DFT results

amorphous Al0.5Si0.5O1.29N0.3 was studied in r2SCAN (remark: a learned potential made the glass), where its static k value equals 7.038. amorphous Se62As38 was studied in r2SCAN (remark: a learned potential made the glass), where its static k value equals 11.340. Within r2SCAN, amorphous In2O3-Ga2O3-SiO2 (21.4 mol% SiO2 and 19.6 mol% Ga2O3, balance In2O3) (remark: a learned potential made the glass) is found to have a static k value of 14.846. Within r2SCAN, amorphous WO3-TeO2 (33 mol% WO3, balance TeO2) (remark: a learned potential made the glass) is found to have a static k value of 23.224. Within r2SCAN, amorphous Si78Ge12Al10 oxide (remark: a learned potential made the glass) is found to have a static k value of 4.351. Within r2SCAN, amorphous ZrO2-SiO2-La2O3 (32.6 mol% SiO2 and 5.3 mol% La2O3, balance ZrO2) (remark: a learned potential made the glass) is found to have a static k value of 16.462. amorphous Hf0.41Zr0.35Al0.24O1.61N0.18 was studied in r2SCAN (remark: a learned potential made the glass), where its static k value equals 18.893. Within r²SCAN+rVV10, amorphous Se70Te25As5 (remark: a learned potential made the glass) is found to have an ε_static of 16.7. amorphous La2O3/Y2O3-doped HfO2 (6.6 mol% La2O3 and 3.3 mol% Y2O3) was studied in r2SCAN (remark: a learned potential made the glass), where its static k value equals 20.298. Within r²SCAN+rVV10, amorphous Si23Te77 (remark: a learned potential made the glass) is found to have an ε_static of 17.5. Within r2SCAN, amorphous SiO2-HfO2-La2O3 (40 mol% HfO2 and 17.6 mol% La2O3, balance SiO2) (remark: a learned potential made the glass) is found to have a static k value of 14.759. Within r2SCAN, amorphous Ge36Se32Te32 (remark: a learned potential made the glass) is found to have a static k value of 15.416. Within r2SCAN, amorphous Si82Al18 oxynitride with 23% N (remark: a learned potential made the glass) is found to have a static k value of 5.238. Within r2SCAN, amorphous In2O3-SiO2 (26.1 mol% SiO2, balance In2O3) (remark: a learned potential made the glass) is found to have a static k value of 13.698. amorphous Si85Mg15 oxynitride with 79% N was studied in r2SCAN (remark: a learned potential made the glass), where its static k value equals 8.253. amorphous As31Ge5Se64 was studied in r2SCAN (remark: a learned potential made the glass), where its static k value equals 11.320.